First-principles data

According to HSE06, GeSnSiC3 (P1) has a calculated bandgap energy of 0.64 eV. At the MACE-MPA-0 (machine-learned potential) level, a neutral oxygen monovacancy (site 3 of 3) in BaSe$_2$O$_5$ (No. 15) (32-atom cell, chemical potentials of the pure elements) (remark: doubtful: it includes the strain energy of another functional's geometry) shows a formation energy of 2.64 eV. At the HSE06 level, Ru5Rh (C2/m) shows a near-Fermi-level density of states (DOS, window half-width ≈ 0.4 eV) of 0.702 states/eV per atom. According to MACE-MPA-0 (machine-learned potential), manganese-site zinc (site 1 of 2) in Co$_4$Mn$_3$Si (No. 139) (1 in every 12 substituted) has an energy of substitution of 0.43 eV. According to PET-OMAD-S (machine-learned potential), the (001) surface plane of SnO$_2$ (No. 227) (d$_{slab}$ = 4.5 Å) has a γ$_{surf}$ of 0.91 J/m². According to AK13, a neutral cadmium-on-zinc antisite in Zn$_2$CdMgO$_4$ (No. 65) (32-atom host supercell) has a calculated largest E$_g$ near the Fermi energy of 1.784 eV and a calculated energy gap between occupied and unoccupied states of 1.784 eV. At the HSE06 level, Ga$_4$Ti$_2$La (No. 139) shows a calculated bandgap energy of 0.00 eV. According to r2SCAN, Zr$_4$SeS (No. 12) has a ΔH$_f$ of -1.13 eV per atom. According to rev-vdW-DF2, ReMoS$_2$Se$_2$ (No. 6) has a ΔH$_f$ of -0.57 eV per atom. According to AM05, selenium-site germanium in wurtzite MgSe (1 in every 24 substituted) (remark: doubtful: it includes the strain energy of another functional's geometry) has an energy of substitution of 4.88 eV. At the HSE06 level, the (001) surface of NpN (Fm-3m) (4.8 Å film) shows a workfunction of 2.47 eV. At the HSE06+D3(BJ) level, molybdenum-site iron (site 3 of 4) in Mo$_4$WS$_8$Se$_2$ (No. 8) (1 in every 12 substituted) shows a calculated energy gap between occupied and unoccupied states of 0.000 eV, a M$_{tot}$ per cell of 2 Bohr magnetons and a maximum site-projected spin moment of 3.090 Bohr magnetons. At the r2SCAN level, IrYO$_5$ (No. 15) shows a near-Fermi-level density of states (DOS, window half-width ≈ 0.4 eV) of 0.555 states/eV per atom. At the vdW-DF-C09 level, a neutral tin monovacancy in a sheet of HfSn$_2$F$_8$ (33-atom host supercell) shows an electron affinity (EA) of 3.03 eV. At the SOGGA level, a neutral Al vacancy in Sc3AgAl3Ge2 (P31m) (27-atom cell) shows a near-Fermi-level density of states (DOS, window half-width ≈ 0.4 eV) of 0.499 states/eV per atom. According to GFN1-xTB (tight binding), GaAl$_3$In$_6$P$_{10}$ (No. 5) has a polycrystalline longitudinal sound velocity of 5.285 km s⁻¹, a speed of sound (shear waves, polycrystal) of 2.727 km s⁻¹ and a Debye temperature Θ$_D$ from the average sound velocity of 313.4 K. According to HSE06, a neutral tellurium monovacancy (next to 3 Pb and 3 Sn) in SnPb$_4$STe$_4$ (No. 12) (30-atom host supercell) has a calculated largest E$_g$ near the Fermi energy of 0.616 eV and a calculated energy gap between occupied and unoccupied states of 0.616 eV. According to PBEsol, V substituting for Nb in NbIr (P4/mmm) (1 in 16) has a near-Fermi-level density of states (DOS, window half-width ≈ 0.4 eV) of 0.843 states/eV per atom. At the HSE06 level, the (001) surface plane of MnSe$_2$O$_5$ (No. 15) (d$_{slab}$ = 12.7 Å) shows a net magnetization of 0.62 μB per atom. According to HSE06, the (010) surface plane of Cd$_3$O$_2$S (No. 9) (d$_{slab}$ = 11.3 Å) has a VBM depth below vacuum of 6.63 eV. At the HISS level, the (100) surface plane of Rh$_2$LaP$_2$ (No. 129) (d$_{slab}$ = 6.2 Å) (remark: doubtful: it includes the strain energy of another functional's geometry) shows a γ$_{surf}$ of 1.23 J/m². At the PBEsol level, ruthenium-site molybdenum in Ru$_2$ZrBa$_3$O$_9$ (No. 194) (1 in every 4 substituted) shows a near-Fermi-level density of states (DOS, window half-width ≈ 0.4 eV) of 0.370 states/eV per atom, a near-E$_F$ spin polarization of -9.27 %, a M$_{tot}$ per cell of 0.556 Bohr magnetons and a maximum site-projected spin moment of 0.392 Bohr magnetons. At the AM05 level, Zr$_5$Se$_4$ (No. 87) (remark: doubtful: it includes the strain energy of another functional's geometry) shows a ΔH$_f$ of -1.22 eV per atom. At the PBEsol level, Cd$_5$STe$_4$ (No. 8) shows a calculated bandgap energy of 0.52 eV. According to HISS, the (010) surface plane of GaIn$_4$PSb$_4$ (No. 8) (d$_{slab}$ = 6.7 Å) has a VBM depth below vacuum of 5.24 eV. At the BLYP+D3 level, antimony-site germanium (next to 4 Ga) in AlGa$_3$PSb$_3$ (No. 38) (1 in every 12 substituted) shows a calculated energy gap between occupied and unoccupied states of 0.000 eV. According to PBEsol, the (010) surface of NaMn3O6 (C2/m) (16.9 Å film) has a maximum site-projected spin moment of 3.120 Bohr magnetons. According to LDA, the (010) surface plane of WSrO$_4$ (No. 13) (d$_{slab}$ = 17.3 Å) has a VBM depth below vacuum of 7.23 eV. According to MS-B86bl, calcium-site potassium (site 1 of 2) in AgRuCa$_2$O$_6$ (No. 146) (1 in every 14 substituted) (remark: doubtful: it includes the strain energy of another functional's geometry) has an energy of substitution of 4.14 eV. According to HISS, the (0001) surface plane of Ru (No. 166) (d$_{slab}$ = 17.1 Å) (remark: doubtful: it includes the strain energy of another functional's geometry) has a γ$_{surf}$ of 2.93 J/m². At the PET-OMAD-S (machine-learned potential) level, carbon-site boron (site 1 of 2) in Ti$_8$C$_4$N$_3$O (No. 166) (1 in every 8 substituted) shows an energy of substitution of 1.25 eV. According to HSE06, tin-site aluminum (12-fold site) in Sn$_3$Y$_2$Sb (No. 141) (1 in every 12 substituted) (remark: doubtful: it includes the strain energy of another functional's geometry) has an energy of substitution of 0.57 eV.